First-principles data

amorphous Ga2O3, Ga atom (neighbours O at 1.88, 1.90, 1.90 and 1.99 Å; nearest metal Ga at 2.76 Å; 2.0 Å from the defect) at an O vacancy (charge +1; the missing O was bonded to 3 Ga; nearest metals Ga at 1.7 Å, Ga at 2.0 Å, Ga at 2.8 Å, Ga at 3.1 Å and Ga at 3.4 Å); LAK on r2SCAN geometries (remark: not checked against measurements; a learned potential made the glass; it may ionize in a larger cell; the isotropic part lacks core polarization; this form is never the stable one in HSE06); A_iso(⁶⁹Ga) 1120 MHz; smallest-magnitude principal value of the ⁶⁹Ga hyperfine tensor 1087 MHz; principal value of A(⁶⁹Ga) with the second-largest magnitude 1090 MHz; principal ⁶⁹Ga hyperfine coupling constant of largest magnitude 1183 MHz
α-cristobalite SiO2(101) surface with a single-silanol density of 4.9 nm⁻², reaction O-TaCl4* + BH3 → O-TaHCl3* + BH2Cl (ligand swap with a co-reactant; following O-H* + TaCl5 → O-TaCl4* + HCl; the grafted Ta is bonded to one O and one OH of the surface), 1.63 nm² supercell; r2SCAN+rVV10 (remark: the saddle may be that of another motion); Bader charge of the reacting Ta atom at the transition state 2.58 e; Bader charge of the reacting Cl atom at the transition state -0.72 e; Bader charge of the reacting B atom at the transition state 1.99 e; Bader charge of the reacting H atom at the transition state -0.38 e
amorphous In-Ga oxide (In:Ga = 3:1), O atom (bonded to 4 In; 3.21 Å from the defect) at an O vacancy (charge +2; the missing O was bonded to 4 In; nearest metals In at 2.4 Å, In at 2.5 Å, In at 2.6 Å, In at 3.1 Å and In at 3.2 Å); r2SCAN (remark: such values missed their lab check; a learned potential made the glass; includes a lasting rearrangement of the glass); C_Q (e²qQ/h) of ¹⁷O 3.62 MHz; quadrupole asymmetry parameter η 0.47
the reaction CH2CHC(O)CHCCHC* → CHCHC(O)CHCCHC* + H* on Ni(111); optB88-vdW//rev-vdW-DF2 (remark: not checked against measurements); energy of reaction with all species adsorbed separately 0.17 eV